The V_N–C complex in trigonal Nb₂N in P-31m (lowest-energy N site, C coordinated to 6 Nb) was studied in r2SCAN (remark: not checked against measurements; the lowest interstitial has a host atom off its site, which may take a high barrier to reach; in the undisturbed crystal it would dissolve less, bind to vacancies more strongly and perhaps move faster), where its ZPE-uncorrected E_bind(C_i–vacancy) with attraction taken as positive equals 2.00 eV and its E_b of interstitial C to the vacancy (with ZPE, E_b > 0 for attraction) equals 2.00 eV.
An O interstitial neighboring an O interstitial (Oᵢ–Oᵢ) in beta-Ga₂O₃ in C2/m (charge 0, at a 3-fold site of O, C1 but nearly Cs symmetry, atom: the other of the defect's two O, with 1 O and 1 Ga as neighbours) was studied in r2SCAN, where its maximum eigenvalue of the atom's 3×3 on-site Hessian block (all other atoms frozen) equals 28.5 eV/Å², its second-largest eigenvalue of the single-atom Hessian (all other atoms frozen) equals 13.4 eV/Å² and its on-site IFC (softest axis, other atoms fixed) equals 2.49 eV/Å².
A vacancy on the O sublattice neighboring substitutional Mg on the Hf site (V_O–Mg_Hf) in monoclinic HfO₂ in P2₁/c (3-fold Hf-coordinated O site, mean distance 2.08 Å, total magnetic moment 1 μB for q = +1 and 0 μB for q = 0) was studied in HSE06 (remark: one charge is never the lowest (negative U)), where its mass-weighted lattice relaxation ΔQ between the +1 and 0 charge states equals 3.27 amu^½ Å and its ΔR_max between charge states +1 and 0 equals 0.25 Å.
Within r²SCAN on r²SCAN+rVV10 geometries, a surface Co atom (bonded to 9 Co, and to Ru of the adsorbate; 0.1 Å above the adsorbate-free surface's top heavy atom; one of 2 alike) beside intact adsorbed (benzene)(1,3-cyclohexadiene)ruthenium on clean Co(0001) (1.19 nm⁻² coverage) (remark: partly dissociated, with a bond stretched by over 18%) is found to have a Q_Bader of Co (ground state) of -0.01 e, a final-state partial charge on Co from Bader analysis, including the charge of the core hole of -0.11 e, a ground-state local spin moment of Co of 1.88 Bohr magnetons and a local spin magnetic moment on Co in the core-hole state of 0.52 Bohr magnetons.